r²SCAN predicts that SrMn2As2 (space group I4/mmm) has an effective mass of electrons of 0.76 mₑ.

r²SCAN predicts that Al2AuMgBa (space group Imm2, #44) has a shortest Au–Al bond length of 2.64 angstrom, a shortest Mg–Au bond length of 2.71 angstrom and a shortest Ba–Al bond length of 3.51 angstrom.

r²SCAN predicts that PtRhCoFe (space group I-4m2, #119) has a shortest Co–Rh bond length of 2.63 angstrom, a shortest Fe–Pt bond length of 2.63 angstrom and a shortest Fe–Rh bond length of 2.63 angstrom.

r2SCAN+U gives CaCr3O13P3 (space group P2_1/m, #11) an avg. Bader vol. (Ca) of 12.4 Å3, an avg. Bader vol. (Cr) of 8.2 Å3, an avg. Bader vol. (P) of 2.8 Å3 and an avg. Bader vol. (O) of 14.5 Å3.